{"compound": "an O vacancy with added 2 H near the interface of amorphous HfO2 on amorphous In3GaZn2O8", "system": "0.5 Å into the amorphous In3GaZn2O8 from interface 1", "method": "r2SCAN", "remark": "one site in one model; not checked against measurements", "binding energy of 2 H relative to free atoms (positive = bound), with the Fermi level at the conduction band minimum of amorphous In3GaZn2O8 [eV]": 5.21}